Calculated properties

Crystal, Space group, Case, Method, Remark, Result
gas-phase reaction ZrCl3(OEt) → ZrCl2(OEt) + Cl, -, -, PBE0-D3(BJ), -, Zr-Cl distance to the leaving ligand in the reactant 2.344 Å; total Wiberg-Mayer bond order to the leaving ligand 0.98; relaxed force constant of the bond that breaks 229 N/m; Bader charge on the leaving ligand in the reactant -0.64 e; electronic dissociation energy to unrelaxed fragments 514 kJ/mol
gaseous NiF, -, name: nickel monofluoride, r2SCAN-D4//ωB97X-D3(BJ), not checked against measurements; an electronic state is unsure, vertical ionization energy 9.27 eV; adiabatic ionization energy 9.16 eV
intermediate in the aqueous cleavage of the Ge-O bond of GeH2(SiH3)-OH (a cluster model of SiGe) by HF with H3O⁺, -, "3 further explicit waters, etchant at 1 mol/L, its parts already together, associative path; at this point: adduct", ωB97M-V/SMD//B3LYP-D4, -, Ge-O Wiberg bond order (bond to the leaving group) 0.20; intrinsic atomic orbital charge on the central Ge 0.68 e; intrinsic atomic orbital charge on the leaving O -0.74 e; Ge-F Wiberg bond order (new bond) 0.46
gas-phase reaction HfCl4 + Si(NH2)(OSiH3)3 → Hf(NHSi(OSiH3)3)Cl3 + HCl, -, second reactant: a molecular model of an amino group on oxide; surface modeled: silicon oxynitride, collision-limit rate theory on PBE0-D3(BJ)//ωB97X-D3(BJ), "not checked against measurements; no saddle was found, and the real rate may be far lower; the pair has a much lower bound form, so the molecule may stay on the site instead; the new group bends back onto the metal, which a surface may not allow; a second search found a slower path, over a saddle", "log10 of an upper bound on the rate constant in cm³ molecule⁻¹ s⁻¹ (100 °C, high-pressure limit) -16.1; log10 of an upper bound on the rate constant in cm³ molecule⁻¹ s⁻¹ (200 °C, high-pressure limit) -15.3; log10 of an upper bound on the rate constant in cm³ molecule⁻¹ s⁻¹ (300 °C, high-pressure limit) -14.7; log10 of an upper bound on the rate constant in cm³ molecule⁻¹ s⁻¹ (400 °C, high-pressure limit) -14.3"
W2N, "I4_1/amd, no. 141", "Cl randomly substituted for N, 36% of N sites, equivalent to 12.0 per 100 total lattice sites", PBEsol, "the lattice partly rebuilt itself on relaxing; a cell changed shape, which a film might not allow; not fully relaxed", density 15.4 g/cm³; volume change from the perfect crystal with as many sites (uncertain by 0.5 points or more) 17.7 %
elementary step cyclo[CH2CH2CH2CH2CHCH]* → cyclo[CH2CH2CH2CHCHCH]* + H* on the Ru(10-11) surface, -, -, RPBE//rev-vdW-DF2, not checked against measurements, reaction energy (each species adsorbed separately) -0.08 eV
LuNiAl2, Cmcm, "r2SCAN structure, axes a < c < b", r2SCAN + SOC, -, mean Fermi velocity 5.84 ×10⁵ m/s
an isolated pair of neutral Ir and Pt atoms, -, lowest electronic state found, scalar-relativistic r2SCAN, -, energy of the next electron configuration found above the lowest (1.8 Å apart) 0.52 eV; energy of the next electron configuration found above the lowest (2 Å apart) 0.03 eV
adsorbed cyclo-CH2CH2CH2CH2CHCH on the (211) surface of iridium, -, -, optB88-vdW//rev-vdW-DF2, the same calculation in rev-vdW-DF2 missed its lab check, adsorption energy (negative if bound) -2.04 eV; formation energy (against CH4(g) and H2(g)) 3.17 eV
a-InGaZnO4, -, "O atom (bonded to 1 In, 1 Ga and 1 Zn; to 2 In and 1 Ga without the defect; 2.49 Å from the defect) at interstitial H (charge -1; as H on metal; nearest metals In at 1.8 Å, In at 1.8 Å, Ga at 2.7 Å, Ga at 3.1 Å and In at 3.2 Å)", HSE06 on r2SCAN geometries, such values missed their lab check; a learned potential made the glass; usually not the lowest form at this charge, quadrupole coupling C_Q of ¹⁷O 4.59 MHz
Ge(110) slab with H atoms on the remaining surface sites, -, "band of the Ge-H stretch of GeH bonded to three Ge (2 modes per cell) at the reacting site after the step SiH4(g) → SiH3* + H* (at two bonded surface atoms (bare Ge and bare Ge)), cell area 1.4 nm²", r2SCAN+rVV10, the product may have lower forms, harmonic wavenumber of the band's lowest mode 2039 cm-1; harmonic wavenumber of the band's highest mode 2046 cm-1
Pca2₁ HfO2, -, "(011) film biaxially strained by -1%, P reversal in 32 f.u., lowest path found, path unconstrained", PBEsol, not checked against measurements, switching barrier 33.6 meV per formula unit
w-Al0.75Sc0.25N:Y with Y at 8.33% of cation sites, -, "-1% biaxially strained (0001) film, disorder represented by a single Al32Sc12Y4N48 SQS, concerted polarization flip through the flat-layered hexagonal structure", r2SCAN+rVV10, not checked against measurements, "switching barrier 343.6 meV per formula unit; energy of the reversed state relative to the start, with the dopants left in place 14.9 meV per formula unit"
B1 MgO, -, "Mg-site Sr, zero net charge", r2SCAN + T-matrix and Boltzmann transport, this method missed its lab check, threshold defect concentration (lowering the lattice thermal conductivity at 300 K by 10%) 2.2e+19 cm⁻³; threshold defect concentration (lowering the lattice thermal conductivity at 300 K by 50%) 3.9e+20 cm⁻³
As incorporated at one Si lattice site lying 4.2 Å under the mixed Ru/Si termination of CsCl-type RuSi(110), -, -, rev-vdW-DF2, this method missed its lab check on pure metals, "substitution energy (As taken from gaseous AsH3 minus 3/2 H2, Si returned to solid Si) 0.57 eV"
the reaction CH3NCHO* → CH3NCO* + H* on Cu(111), -, -, rev-vdW-DF2, not checked against measurements, reaction energy (each species adsorbed separately) 0.86 eV
gas-phase DEA reaction CH2SiH3 + e⁻ → SiH2CH2⁻ + H, -, parent molecule: silylmethyl radical, PBE0-D3(BJ)//ωB97X-D3(BJ), not checked against measurements, thermochemical threshold energy at 0 K 2.15 eV
SiC, "P6_3mc, no. 186", "substitutional P on the Si site at the Si-core 90° Shockley partial in the basal plane, 4H polytype, Burgers vector 1/3⟨1-100⟩, line along ⟨11-20⟩, glide plane (0001), core structure: glide set, with the double-period reconstruction, one defect per 12.3 Å of line", r2SCAN, not checked against measurements, "transition level above the bulk valence band (+1/0, at the core) 2.32 eV"
gas-phase reaction [Sn(OH)4]2 → 2 Sn(OH)4, -, -, a collision-limit estimate on PBE0-D3(BJ), not checked against measurements, log10 of an upper bound on the high-pressure rate constant in s⁻¹ (200 °C) 7.5; log10 of an upper bound on the high-pressure rate constant in s⁻¹ (300 °C) 9.8; log10 of an upper bound on the high-pressure rate constant in s⁻¹ (400 °C) 11.4
H2 adsorbed on Si-terminated tetragonal MoSi2(112) precovered with 9.7 H per nm², -, 1.24 nm² cell, r2SCAN+rVV10//rev-vdW-DF2, the same calculation in rev-vdW-DF2 missed its lab check on clean surfaces, adsorption energy (negative if bound) -0.07 eV; change in adsorption energy from the clean surface (positive if weaker) -0.02 eV
ZrN, "Fm-3m, no. 225", Zr-site Na, r2SCAN, not checked against measurements, solution energy (against bulk Na and bulk Zr) 1.85 eV
amorphous Al2O3 surface at a coverage of 7.2 OH per nm², -, "Ta atom (bonded to 5 Cl, and to O of the surface) of intact adsorbed TaCl5, θ = 0.90 nm⁻²", r2SCAN ΔSCF on r2SCAN+rVV10 geometries, "its lab check passed, but had no case like this; one small patch, and a learned potential made the glass; the surface is metastable, as it has a lower form; its calibration, in a metal, may not carry over; a bond of the surface opens; less sure for a transition metal in a compound", "core-level Ta 4f7/2 binding energy (from the vacuum level of the adsorbate-free surface, calibrated to one measured line) 31.25 eV"
a-HfO2/a-Al2O3 stack, -, O atom (bonded to 3 Hf at 2.03 to 2.19 Å; 4.9 Å from the defect's centre; 4.1 Å into the amorphous HfO2 from the interface) at an O vacancy (charge 0; 0.3 Å into the amorphous Al2O3 from the interface) in a stack, HSE06 ΔSCF, atoms' shifts narrowly missed their lab check; one small model of the interface, core-level O 1s binding-energy shift (relative to the same atom without the defect) 0.01 eV
w-GaN:B with B at 4.17% of cation sites, -, "+3% biaxially strained (0001) film, disorder represented by a single Ga46B2N48 SQS, concerted polarization flip through the flat-layered hexagonal structure", r2SCAN, the same calculation in r2SCAN+rVV10 missed its lab check; real films switch at far lower fields, intrinsic coercive field from the path's steepest slope (forward) 35.8 MV/cm; intrinsic coercive field from the path's steepest slope (backward) 35.9 MV/cm
SiH2I2 on α-cristobalite SiO2(101) with 4.9 single silanols per nm², -, "coverage 0.61 × 10¹⁴ cm⁻², molecular state", HSE06-D3//r2SCAN+rVV10, the same calculation in r2SCAN+rVV10 missed its lab check, adsorption energy (negative if bound) -0.68 eV
"a-SiO2 (1 OH per 6 Si, Si36O75H6 supercell)", -, "reaction Si-OH + H2O → Si-OH + H2O of one molecule with one Si-OH bond, scissile bond 1.61 Å, one site picked for a low-lying TS, Si reaction center bound to 4 O, departing O bound to 1 H and 1 Si at 120° from the scissile bond", rev-vdW-DF2 on r2SCAN+rVV10 geometries, "the same calculation in r2SCAN+rVV10 missed its lab check on reaction energies; the glass is a bond-switching model; an exchange, so it measures only a rearrangement of the glass", "reaction energy (from the free gas and the empty glass, with the by-product removed to the gas, negative if favourable) 0.00 eV"
zinc-blende GaP, F-43m, "Cl on P's site, in its lowest form at each charge", HSE06, not checked against measurements, "change in formation energy at a hydrostatic volume change of -1.5% (charge +2, Fermi level at the valence band top) 107 meV; change in formation energy at a hydrostatic volume change of +1.5% (charge +2, Fermi level at the valence band top) -107 meV; change in formation energy at -2% biaxial strain in the (001) plane in the most favourable orientation (charge +2, Fermi level at the valence band top) 308 meV; change in formation energy at +2% biaxial strain in the (001) plane in the most favourable orientation (charge +2, Fermi level at the valence band top) 94 meV; change in formation energy at -1% strain under uniaxial stress along [110] in the most favourable orientation (charge +2, Fermi level at the valence band top) 158 meV; change in formation energy at +1% strain under uniaxial stress along [110] in the most favourable orientation (charge +2, Fermi level at the valence band top) 25 meV"
B2 AuCd, Pm-3m, r2SCAN structure, r2SCAN + SOC, the lattice has imaginary phonons at 295 K in one or more functionals, mean Fermi velocity 15.5 ×10⁵ m/s
bilayer of MoSSe (Se-Mo-S from the bottom) on MoSe2 sliding from AbA BcB to AbA CaC stacking, -, "site order bottom to top, uppercase = anion, coherently strained layers", LDA, not checked against measurements, lattice constant 3.211 Å; change in the electrostatic potential step (vacuum above minus below) 120.5 mV; switchable 2D polarization (half the magnitude of the change in the vertical dipole per area) 0.533 pC/m; sliding barrier (out of AbA CaC stacking) 19.63 meV per unit cell; sliding barrier per area (out of AbA CaC stacking) 2.197 meV/Å²; sliding barrier (out of AbA BcB stacking) 18.20 meV per unit cell
gas-phase reaction PbEt2 → PbEt + Et, -, -, a collision-limit estimate on PBE0-D3(BJ), not checked against measurements, log10 of an upper bound on the high-pressure rate constant in s⁻¹ (200 °C) 2.3; log10 of an upper bound on the high-pressure rate constant in s⁻¹ (300 °C) 5.3; log10 of an upper bound on the high-pressure rate constant in s⁻¹ (400 °C) 7.5
HN(CH3)2 adsorbed on the Si-terminated NbSi2(10-12) surface, -, -, rev-vdW-DF2, -, shortest bond from adsorbate N to surface Si 2.05 Å; C-N bond length within the adsorbate 1.48 Å
the gas-phase dissociation Ru(CO)3(NMe3) → Ru(CO)3 + NMe3, -, -, PBE0-D3(BJ)//ωB97X-D3(BJ), not checked against measurements, bond dissociation energy at 0 K 1.57 eV